At the Stillinger-Weber (force field) level, HgZn₄Se₃Te₂ [R3m] shows a VRH shear modulus G of 25.38 GPa, an E_Hill of 67.66 GPa, an elastic tensor component C11 of 115.0 GPa, an elastic tensor component C12 of 55.74 GPa, an elastic tensor component C13 of 44.60 GPa and an elastic tensor component C33 of 94.37 GPa.

At the PBEsol level, MgPbO₃ [R3c] shows a mass density of 7.661 g/cm^3, an average nearest-neighbor distance ⟨dNN⟩ of 2.076 angstrom, a cell parameter a of 5.407 angstrom, a c-axis length of 14.36 angstrom and an average distance from the Pb site to its 6 nearest neighbors of 2.207 angstrom.